Compound, System, Method, Remark, "Core-level Ni 2p3/2 binding energy (from the Fermi level, calibrated to one measured line) [eV]"
clean Ni(111), "surface Ni atom (bonded to 9 Ni, and to N of the adsorbate; 0.1 Å above the adsorbate-free surface's top heavy atom) beside the adsorbed product of the step NH3 → NH2* + H* (NH3 dissociates at a bond to H), coverage 1.20 per nm²", r2SCAN ΔSCF on r2SCAN+rVV10 geometries, "its calibration, in a metal, may not carry over; the product may have lower forms; about the mean of a spin-split line", 852.33